Computed values

formula; symmetry; case; method; result
MgTiPt6; No. 123; W replacing Ti (WTi), 1 in 4; r2SCAN meta-GGA; density of states within about 0.4 eV of the Fermi energy 0.516 states/eV per atom
IrRhGe4; No. 141; (100) surface plane, 8.3 Å film; r2SCAN+SOC; density of states within about 0.2 eV of the Fermi energy 0.491 states/eV per atom